Calculated properties

The initial uptake of tetrakis(dimethylamido)hafnium after the inhibitor benzotriazole (100 Pa; a layer with a one-molecule gap in each cell wherever it stays) on bare W(110) versus amorphous Si3N4 with surface densities of 4.3 nm⁻² NH2 and 4.3 nm⁻² NH (precursor partial pressure 10 Pa) was studied in transition-state theory on r2SCAN+rVV10 (no better than guessing on published processes) (remark: this method missed its lab check on sticking probabilities; first steps on ideal surfaces, not a film's selectivity; one patch of a glass that a learned potential made; the slab has a lower form; this approach missed its lab check on selectivity; uptake on Si3N4 may be too low; uptake on W(110) may be too high), where its log10 of the uptake rate ratio of W(110) to Si3N4 at 150 °C equals 17.2, its log10 of the uptake rate ratio of W(110) to Si3N4 at 250 °C equals 16.0 and its log10 of the uptake rate ratio of W(110) to Si3N4 at 350 °C equals 15.1.